Simulation summary

Q: What does HSE06+SOC give for substitutional P on the S site (1-fold site) in Bi2OS2 (space group No. 129) (with 25% phosphorus) (remark: doubtful: the moment doesn't fit the electron count, so bands are partly filled on this k-mesh)?
A: The calculated highest occupied to lowest unoccupied eigenvalue gap is 0.000 eV, the net spin magnetisation per cell is 0.860 μ_B, the highest spin moment of any atom is 0.337 μ_B and the maximum absolute m_orb over all atomic sites is 0.046 μ_B.

Task: estimate the HSE06 result for the (110) surface plane of C3Hf4N (space group No. 123) (11.4-Å-thick slab) (remark: doubtful: it includes the strain energy of another functional's geometry).
Answer: γ_surf 1.72 J m⁻²

Task: estimate the SCAN+rVV10 result for In3Mg2Pd4 (space group No. 164).
Answer: DOS near EF (about ±0.4 eV) 0.361 states/eV per atom

Task: estimate the PBEsol result for ordered Cd0.2Zn0.8Se0.4Te0.6 (space group No. 160).
Answer: calculated min. direct gap 0.182 eV

Q: What does PBEsol+DMFT give for FeMnPtPd2Ni3 (space group Pm)?
A: The largest paramagnetic-state d-shell local moment at long times is 3.765 μ_B and the largest equal-time local magnetic moment of any d shell is 3.881 μ_B.

Q: What does HSE06 give for the (100) surface plane of BrCs2N3 (space group No. 127) (12.5-Å-thick slab)?
A: The conduction band minimum below the vacuum level is 0.88 eV.

Task: estimate the r²SCAN result for Al4MnRh3 (space group No. 123).
Answer: net magnetization 0.31 μ_B/atom

Q: What does PBEsol give for NiRu3Y4 (space group No. 139)?
A: The calculated band gap Eg is 0.00 eV.